Simulation summary

Calculations on the reaction O-Sb(OEt)2* + H2O → O-Sb(OH)(OEt)* + EtOH (co-reactant's ligand exchange; following O-H* + Sb(OEt)3 → O-Sb(OEt)2* + EtOH; the grafted Sb is bonded to one O of the surface) on hydroxylated (101) surface of α-cristobalite SiO<sub>2</sub>, 4.9 OH nm⁻², all single silanols (1.63 nm² cell) with r²SCAN+rVV10 yield a Bader charge of the reacting Sb atom at the transition state of 1.99 e and a Bader charge of the reacting H atom at the transition state of 0.64 e.